Calculated properties

Task: estimate the transition-state theory on rev-vdW-DF2//r2SCAN+rVV10 result for the reaction O-H* + SiHCl3 → O-SiHCl2* + HCl on dried a-SiO$_2$ substrate with strained Si exposed at the surface and free OH at 1.4 groups/nm² (lateral cell area 1.45 nm², under 10 Pa of gas) (remark: this method missed its lab check on sticking probabilities; a higher saddle may lie on the way; one patch of a glass that a learned potential made; the slab has a lower form; with estimated vibrations).
Answer: log10 of the rate constant from the adsorbed state in s⁻¹ at 250 °C 3.0